Calculated properties

1. SrPt2InSn (space group P2_1/m, no. 11): DFT (r2SCAN) 5s-projected electron count per Sn site in the occupied bands 1.5, tin 5s band centre (filled states only, Fermi level at zero) -7.84 eV, 5p-projected electron count per Sn site in the occupied bands 2.9, tin 5p band centre (filled states only, Fermi level at zero) -3.44 eV
2. Sc2Rh5Ir (space group Pbam): DFT (r2SCAN) 3d-projected electron count per Sc site in the occupied bands 1.8, scandium 3d band centre (filled states only, Fermi level at zero) -2.62 eV, 4d-projected electron count per Rh site in the occupied bands 8.3, rhodium 4d band centre (filled states only, Fermi level at zero) -2.55 eV, 5d-projected electron count per Ir site in the occupied bands 7.9, iridium 5d band centre (filled states only, Fermi level at zero) -2.89 eV
3. Mg4In3 (space group P63/m): DFT (r2SCAN) 5s-projected electron count per In site in the occupied bands 1.5, indium 5s band centre (filled states only, Fermi level at zero) -5.27 eV, 5p-projected electron count per In site in the occupied bands 2.7, indium 5p band centre (filled states only, Fermi level at zero) -3.08 eV
4. Cs3BaPb2Br9 (space group P-3m1, no. 164): r2SCAN+rVV10 5p-projected electron count per Cs site in the occupied bands 6.0, Cs 5p-band center vs. VBM (occupied states) -7.76 eV, 5p-projected electron count per Ba site in the occupied bands 6.0, Ba 5p-band center vs. VBM (occupied states) -11.82 eV, 6s-projected electron count per Pb site in the occupied bands 2.0, Pb 6s-band center vs. VBM (occupied states) -6.43 eV
5. CsErSe2 (space group R-3m, no. 166): r2SCAN+rVV10 5p-projected electron count per Cs site in the occupied bands 6.0, Cs 5p-band center vs. VBM (occupied states) -8.41 eV, 5d-projected electron count per Er site in the occupied bands 1.8, 4p-projected electron count per Se site in the occupied bands 4.9, Se 4p-band center vs. VBM (occupied states) -1.58 eV
6. Sr2InNbO6 (space group C2/m, no. 12): DFT (r2SCAN) 2p-projected electron count per O site in the occupied bands 5.1, O 2p-band center vs. VBM (occupied states) -1.66 eV
7. La3Au4Ge4 (space group Immm, no. 71): DFT (r2SCAN) 4s-projected electron count per Ge site in the occupied bands 1.4, germanium 4s band centre (filled states only, Fermi level at zero) -8.81 eV, 4p-projected electron count per Ge site in the occupied bands 3.1, germanium 4p band centre (filled states only, Fermi level at zero) -2.95 eV
8. K2Ac2RhO7 (space group R-3c, no. 167): DFT (r2SCAN) 5f-projected electron count per Ac site in the occupied bands 0.4, Ac 5f-band center vs. VBM (occupied states) -1.85 eV, 2p-projected electron count per O site in the occupied bands 4.8, O 2p-band center vs. VBM (occupied states) -1.95 eV
9. LaPd5InP2 (space group P4/mmm, no. 123): DFT (r2SCAN) 5d-projected electron count per La site in the occupied bands 2.1, lanthanum 5d band centre (filled states only, Fermi level at zero) -3.62 eV, 4f-projected electron count per La site in the occupied bands 0.2, lanthanum 4f band centre (filled states only, Fermi level at zero) -2.75 eV, 4d-projected electron count per Pd site in the occupied bands 9.3, palladium 4d band centre (filled states only, Fermi level at zero) -3.37 eV
10. Ba2PtZn (space group Amm2): DFT (r2SCAN) 5p-projected electron count per Ba site in the occupied bands 6.0, barium 5p band centre (filled states only, Fermi level at zero) -14.24 eV, 5d-projected electron count per Pt site in the occupied bands 9.5, platinum 5d band centre (filled states only, Fermi level at zero) -2.87 eV, 3d-projected electron count per Zn site in the occupied bands 10, zinc 3d band centre (filled states only, Fermi level at zero) -7.39 eV
11. HgCrIrO6 (space group C2, no. 5): DFT (r2SCAN) 5d-projected electron count per Hg site in the occupied bands 9.8, mercury 5d band centre (filled states only, Fermi level at zero) -5.65 eV, 3d-projected electron count per Cr site in the occupied bands 4.0, chromium 3d band centre (filled states only, Fermi level at zero) -3.18 eV, 5d-projected electron count per Ir site in the occupied bands 6.2, iridium 5d band centre (filled states only, Fermi level at zero) -4.93 eV
12. La4ZnGaO (space group Cmcm): DFT (r2SCAN) 4s-projected electron count per Ga site in the occupied bands 1.2, gallium 4s band centre (filled states only, Fermi level at zero) -6.00 eV, 4p-projected electron count per Ga site in the occupied bands 2.2, gallium 4p band centre (filled states only, Fermi level at zero) -1.44 eV, 2p-projected electron count per O site in the occupied bands 4.7, oxygen 2p band centre (filled states only, Fermi level at zero) -5.39 eV
13. HfTi2Zn (space group P4/mmm, no. 123): DFT (r2SCAN) 5d-projected electron count per Hf site in the occupied bands 3.5, hafnium 5d band centre (filled states only, Fermi level at zero) -1.54 eV, 3d-projected electron count per Ti site in the occupied bands 3.0, titanium 3d band centre (filled states only, Fermi level at zero) -1.09 eV, 3d-projected electron count per Zn site in the occupied bands 9.9, zinc 3d band centre (filled states only, Fermi level at zero) -6.91 eV
14. AmReH9 (space group P6_3/mmc, no. 194): DFT (r2SCAN) 6d-projected electron count per Am site in the occupied bands 1.4, Am 6d-band center vs. VBM (occupied states) -5.81 eV, 5f-projected electron count per Am site in the occupied bands 6.9, Am 5f-band center vs. VBM (occupied states) -0.42 eV, 5d-projected electron count per Re site in the occupied bands 5.9, Re 5d-band center vs. VBM (occupied states) -5.36 eV
15. Ba6MgAu3 (space group P21/m): DFT (r2SCAN) 5p-projected electron count per Ba site in the occupied bands 6.0, barium 5p band centre (filled states only, Fermi level at zero) -14.59 eV, 5d-projected electron count per Au site in the occupied bands 9.8, gold 5d band centre (filled states only, Fermi level at zero) -4.75 eV
16. Cs2KPb2Cl7 (space group I4/mmm, no. 139): r2SCAN+rVV10 6p-projected electron count per Pb site in the occupied bands 1.3, 3p-projected electron count per Cl site in the occupied bands 5.6, Cl 3p-band center vs. VBM (occupied states) -2.58 eV
17. Zr2TiAgN (space group P4/mmm, no. 123): DFT (r2SCAN) 2p-projected electron count per N site in the occupied bands 4.1, nitrogen 2p band centre (filled states only, Fermi level at zero) -5.07 eV
18. Hf3Cr2Ga6 (space group Pmmn, no. 59): DFT (r2SCAN) 4p-projected electron count per Ga site in the occupied bands 2.2, gallium 4p band centre (filled states only, Fermi level at zero) -3.53 eV
19. C10H12Nd2O14 (space group P-1): r2SCAN+rVV10 2p-projected electron count per O site in the occupied bands 4.7, O 2p-band center vs. VBM (occupied states) -3.08 eV
20. TiRh4Zn2Sn (space group P4/mmm, no. 123): DFT (r2SCAN) 5s-projected electron count per Sn site in the occupied bands 1.3, tin 5s band centre (filled states only, Fermi level at zero) -9.14 eV, 5p-projected electron count per Sn site in the occupied bands 2.9, tin 5p band centre (filled states only, Fermi level at zero) -4.76 eV
21. ScCoBC (space group P4/nmm, no. 129): DFT (r2SCAN) 3d-projected electron count per Sc site in the occupied bands 1.7, scandium 3d band centre (filled states only, Fermi level at zero) -2.87 eV, 3d-projected electron count per Co site in the occupied bands 7.7, cobalt 3d band centre (filled states only, Fermi level at zero) -2.61 eV, 2p-projected electron count per B site in the occupied bands 2.6, 2p-projected electron count per C site in the occupied bands 3.4
22. La3Cu3Si (space group C2/m, no. 12): DFT (r2SCAN) 5d-projected electron count per La site in the occupied bands 2.3, lanthanum 5d band centre (filled states only, Fermi level at zero) -1.84 eV, 4f-projected electron count per La site in the occupied bands 0.2, lanthanum 4f band centre (filled states only, Fermi level at zero) -1.56 eV, 3d-projected electron count per Cu site in the occupied bands 9.7, copper 3d band centre (filled states only, Fermi level at zero) -3.24 eV
23. LaNiPuO6 (space group P-31c, no. 163): r2SCAN+U 5d-projected electron count per La site in the occupied bands 1.0, La 5d-band center vs. VBM (occupied states) -2.93 eV, 4f-projected electron count per La site in the occupied bands 0.2, La 4f-band center vs. VBM (occupied states) -1.89 eV, 3d-projected electron count per Ni site in the occupied bands 8.2, Ni 3d-band center vs. VBM (occupied states) -2.54 eV
24. SrPdAgSb2 (space group P4/nmm): DFT (r2SCAN) 5p-projected electron count per Sb site in the occupied bands 3.9, antimony 5p band centre (filled states only, Fermi level at zero) -3.05 eV